## chlorine-terminated m-HfO2(-111) with a Cl surface density of 9.2 nm⁻², ligand transfer Cl* + Zn(CH3)2 → CH3* + ZnCl(CH3), which hands CH3 to a top Hf atom (originally bonded to 4 O and 3 Cl), surface unit cell of 1.31 nm²
rev-vdW-DF2//r2SCAN+rVV10 results
remark: r2SCAN+rVV10 missed its lab check on barriers; includes the strain of a crowded layer; the product has a lower form
Ea,overall (largest rise from any state to a later one, incl. desorption): 1.64 eV

## F-covered amorphous SiO2 (4.1 F atoms/nm²), etch step (*O)SiF3 + CF3(g) → *OCF3 + SiF3(g) (CF3• breaking the last Si-O back bond, from the O side; once the site has reacted with 1 HF), Si site with initial d(Si–F) = 1.56, 1.56, 1.57 Å and d(Si–O) = 1.60 Å, 1.45 nm² supercell
HSE06-D3(BJ)//r2SCAN+rVV10 results
remark: this method missed its lab check on barriers; includes a rearrangement after desorption; one patch of a glass that a learned potential made; one site of one small amorphous model; semilocal DFT tends to lower or remove radicals' barriers; the surface is metastable, as it has a lower form
Ea,overall (largest rise from any state to a later one, incl. desorption): 2.47 eV

## inward transport of atomic fluorine at the IrSi (011) facet terminated by silicon, a, b, c labelled so that b < a < c, most weakly bound adatom of the F layer at 5.1 atoms per square nanometre (4 per cell), all other adatoms left adsorbed, from the lowest-energy site no deeper than 2.15 Å to the lowest-energy site between 2.15 and 4.3 Å deep
rev-vdW-DF2 results
remark: not checked against measurements; a host atom moved far off its site; a whole plane shifted sideways, so it may depend on the slab's size
overall energy barrier without zero-point correction: 1.59 eV
zero-point energy (ZPE) contribution to the activation barrier: 0 eV
frequency prefactor evaluated at 300 °C: 2.2e+12 s⁻¹

## O diffusion away from the bulk at the Si-terminated ZrSi2(021) surface, axis convention c < a < b, Γ_O = 4.9 nm⁻² (3 atoms per cell), only the most weakly bound adatom moves, most stable site 2.58–5.16 Å deep → most stable site 0–2.58 Å deep
BEEF-vdW on rescaled rev-vdW-DF2 geometries results
remark: not checked against measurements
overall energy barrier without zero-point correction: 0.51 eV

## H diffusion toward the bulk at the Ru(10-10) surface, 7 H adatoms per cell (10.1 per nm²), the least tightly bound one going from its lowest-energy adsorbed state to its lowest-energy absorbed state up to 2.15 Å deep, the rest staying on the surface
RPBE on rescaled rev-vdW-DF2 geometries results
remark: not checked against measurements
overall energy barrier without zero-point correction: 0.96 eV

## (111)-oriented β-PbF2 surface, ligand transfer F* + HCl → Cl* + HF, which hands Cl to a top Pb atom (originally bonded to 7 F), surface unit cell of 1.35 nm²
RPBE//r2SCAN+rVV10 results
remark: r2SCAN+rVV10 missed its lab check on barriers; a higher saddle may lie on the way; no saddle was found; other bonds change too
Ea,overall (largest rise from any state to a later one, incl. desorption): 0.83 eV

## inward diffusion of F at the W(110) surface, the most weakly bound atom of an adsorbed layer of 10.5 F atoms/nm² (6 per cell), with the others left on the surface, from its most stable site on the surface to that up to 2.15 Å deep
r2SCAN+rVV10 on rescaled rev-vdW-DF2 geometries results
remark: not checked against measurements; the saddle leads to a state with another adatom moved
overall energy barrier without zero-point correction: 5.39 eV

## clean InAs(110), etch step (*As)2(*AsF)InF → the surface without it + InF(g) (InF leaving; once the site has reacted with 1 F2), surface unit cell of 1.57 nm²
HSE06-D3(BJ)//r2SCAN+rVV10 results
remark: not checked against measurements; a higher saddle may lie on the way; a spin crossing wasn't calculated; it's only for a move to another site; the saddle may be that of another motion
Ea,overall (largest rise from any state to a later one, incl. desorption): 2.60 eV

## inward transport of atomic hydrogen at the Al3Ti (110) facet terminated by aluminum, 1.4 × 10¹⁴ H atoms/cm², migration from the most favorable site no deeper than 2.15 Å to the most favorable one 2.15–5 Å deep
r2SCAN+rVV10 on rescaled rev-vdW-DF2 geometries results
remark: not checked against measurements
overall energy barrier without zero-point correction: 0.20 eV

## bare GaP(110), etch step *PH2 + *PH → *P + PH3(g) (PH3 forming from PH2 and a neighbouring PH; once the site has reacted with 3 HBr), 1.25 nm² cell
RPBE//r2SCAN+rVV10 results
remark: not checked against measurements; a better way to the gas may need less; the initial surface may have a lower form
effective activation energy Ea,eff (largest rise from any state to any subsequent state, desorption included): 1.83 eV

## inward hopping of P atoms at the CoSi2(110) surface with Co/Si termination, P coverage 1.2 × 10¹⁴ cm⁻², on-surface → subsurface (to 2.15 Å depth), lowest-energy site for each
BEEF-vdW on rescaled rev-vdW-DF2 geometries results
remark: not checked against measurements; the saddle leads to a state with a displaced host atom
overall energy barrier without zero-point correction: 3.33 eV

## beta-Ga2O3(010) bearing 5.8 terminal OH/nm² and 5.8 bridging OH/nm², etch step *Ga + *OH + HF(g) + HF(g) → *Ga-F + HF(g) + H2O(g) (HF turning OH into H2O, with a second HF as the proton's relay), 1.37 nm² supercell
rev-vdW-DF2//r2SCAN+rVV10 results
remark: not checked against measurements; a better way to the gas may need less; a higher saddle may lie on the way; the saddle covers only a later part of the step
effective activation energy Ea,eff (largest rise from any state to any subsequent state, desorption included): 1.90 eV

## diamond(111), with one H on each top C atom, etch step (*C)3CH + O(g) → (*C)3C• + OH(g) (O• taking H), 0.88 nm² cell
HSE06-D3(BJ)//r2SCAN+rVV10 results
remark: this method missed its lab check on barriers; a spin crossing wasn't calculated; no saddle was found; other bonds change too; semilocal DFT tends to lower or remove radicals' barriers; the barrier from the intact adsorbed state is unknown
Ea,overall (largest rise from any state to a later one, incl. desorption): 4.23 eV

## sphalerite-type ZnS(110) carrying one H2S per surface Zn atom, one in three dissociated to SH and H, reaction S-H* + Ti(NMe2)4 → S-Ti(NMe2)3* + HNMe2 (first ligand exchange), surface cell area 1.22 nm²
rev-vdW-DF2//r2SCAN+rVV10 results
remark: r2SCAN+rVV10 missed its lab check on barriers; no saddle was found; the barrier from the intact adsorbed state is unknown; the reference surface relaxed to a lower form
Ea,overall incl. desorption (largest energy increase from any state to a later one): 0.70 eV